Calculated properties

crystal & case & theory & average AIM (Bader) charge of Sn [e] & average AIM (Bader) charge of Zn [e] & average AIM (Bader) charge of O [e] \\
\hline
B3-type ZnO:Sn with cation-site occupancies of 4.17% Sn and 4.17% compensating vacancies & stress-free, one quasi-random Zn44Sn2O48 cell & r2SCAN+rVV10 & 2.36 & 1.28 & -1.27 \\